Calculated properties

| compound | symmetry | case | method | remark | result |
|---|---|---|---|---|---|
| tantalum niobium arsenide (TaNbAs2) | Imm2 | under -2.4% of biaxial strain in the (001) plane ({001} on the underlying tetragonal axes) | PBEsol | - | calculated gap between filled and empty levels 0.000 eV |
| sodium actinium yttrium sulfide (Na2AcYS4) | P2/m | substitutional P impurity at the S site (P_{S}) (next to 2 Ac, 3 Na and 1 Y), 1 in 16 | DD-r2SCANH | doubtful: differences from other cells or methods may come from unequal k-meshes, smearings or other settings | largest spin moment on one atom 0.338 μB |
| C2InSiZr4(11-20) | P-6m2 | 8.3 Å film | HSE06 | - | calculated band gap 0.00 eV |
| intermetallic YRh4Ga2Al | R-3m | - | HSE12s | - | density of states within about 0.2 eV of the Fermi level 0.203 states/eV per atom |
| CN4Nb3V2 | P3m1 | substitutional Ta impurity at the Nb site (Ta_{Nb}) (site 1 of 3), 1 in 12 | PBEsol | - | substitution energy -0.04 eV |
| intermetallic CaMgPt2Al2(10-10) | P-3m1 | 15.2 Å film | MS-B86bl | doubtful: it includes the strain energy of another functional's geometry | surface energy 1.64 J/m2 |
| titanium vanadium carbide (Ti3VC3) | Cmcm | substitutional Hf impurity at the Ti site (Hf_{Ti}) (site 2 of 2), 1 in 12 | PET-OMAD-S (machine-learned potential) | - | substitution energy 0.18 eV |
| SrGaTaO5 | C2/c | (110) surface, 10.4 Å film | WC | - | ionization energy 5.60 eV |
| strontium calcium oxide (Sr4CaO5) | I4/m | (110) face, 16.9 Å film | HSE06 | - | surface energy 0.92 J/m2 |
| Ca2CdO3 | P-3m1 | (10-10) surface, 11.7 Å film | HSEsol | doubtful: it includes the strain energy of another functional's geometry | surface energy 1.95 J/m2 |
| intermetallic ZrPdIn2(001) | Cmcm | 3.5 Å film | HISS | doubtful: it includes the strain energy of another functional's geometry | surface energy 1.70 J/m2 |
| intermetallic NbRhCo2 | P4/mmm | substitutional Fe impurity at the Rh site (Fe_{Rh}), 1 in 8 | PBEsol | - | spin polarisation near the Fermi level -3.46 %; net spin moment of the cell 2.008 μB; largest spin moment on one atom 1.490 μB |
| intermetallic IrAl5 | I4/mcm | neutral interstitial Ir (Ir_{i}), 48-atom cell | r2SCAN+SOC | - | density of states within about 0.4 eV of the Fermi level 0.256 states/eV per atom |
| intermetallic FePt2Au(11-20) | R-3m | 6.9 Å film | HSE12s | - | work function 4.69 eV |
| intermetallic BaCa2Mg2In2(11-20) | R-3m | 10.2 Å film | HSE06 | - | work function 3.25 eV |
| CdHgSi2Te8Tl4 | P-42m | - | r2SCAN | - | formation energy -0.31 eV/atom |
| palladium phosphide (Pd2P) | Cmc2_1 | - | SCAN+rVV10 | - | density of states within about 0.4 eV of the Fermi level 0.333 states/eV per atom |
| lithium tin sulfide (LiSnS2) | R-3m | (10-10) face, 5.4 Å film | r2SCAN+D3(BJ)-ATM | doubtful | work function 4.87 eV |
| Al5As3InSb3 | P3m1 | substitutional S impurity at the Sb site (S_{Sb}) (site 3 of 3), 1 in 9 | r2SCAN+rVV10 | - | calculated gap between filled and empty levels 0.000 eV |
| bismuth vanadium oxide (Bi4V2O11) | P-1 | substitutional Mo impurity at the vanadium site (Mo_{V}), 1 in 4 | HSE06 | doubtful: the cell isn't fully relaxed | calculated widest gap near the Fermi level 1.713 eV; calculated gap between filled and empty levels 1.713 eV; net spin moment of the cell 1 μB; largest spin moment on one atom 0.478 μB |
| Au2LiPO4 | I-4 | - | PBEsol | - | volume 12.3 Å³/atom |
| Ni3In4 | C2/m | (110) surface, 3.9 Å film | HSE06 | - | work function 3.67 eV |
| hafnium tin platinum sulfide (HfSnPtS6) | P3m1 | substitutional Ti impurity at the Sn site (Ti_{Sn}), 1 in 4 | HSE06+D3 | - | lattice constant a 3.577 Å; lattice constant c 17.33 Å; mean distance from the doped site to its 6 nearest neighbours 2.457 Å; change in volume per atom -1.049 % |
| intermetallic AuCuNi3Sn2(010) | Cm | 7.8 Å film | PBEsol | - | surface energy 1.27 J/m2 |